[DFT-LDA] cubic perovskite CdCl3Cs (remark: without LO-TO splitting): highest optical phonon frequency at Γ = 262 cm⁻¹